First-principles data

crystal  system  functional  remark  result
cyclo[C(CH2CH3)CH2CH2CH2CH2CH]_ads → cyclo[C(CH2CH3)CH2CH2CH2CHCH]_ads + H_ads at the molybdenum (321) surface  -  r²SCAN+rVV10//rev-vdW-DF2  not checked against measurements  reaction energy (each species adsorbed separately) -0.90 eV
a free-standing (100) film of 6 cation layers cut from antipolar orthorhombic (Pbca) HfO2  indexed on a 10.0 × 5.2 × 5.0 Å cell, with 1 H2O taken up on each face per 26 Å² cell  LDA on r²SCAN+rVV10 geometries  not checked against measurements  energy relative to the bulk monoclinic (P21/c) phase and free H2O at 0 K 236.2 meV per cation; energy of the crystal that it was cut from relative to the bulk monoclinic (P21/c) phase 28.9 meV per cation
*CO2 → *CO + *O over Ru(0001)  -  RPBE//rev-vdW-DF2  -  energy of the transition state relative to the gas-phase reactant 0.55 eV
asymmetric 73° grain boundary (-1 0 4)/(2 0 1) in D022 Al3Ti  -  RPBE  not checked against measurements  grain boundary energy 1.01 J/m²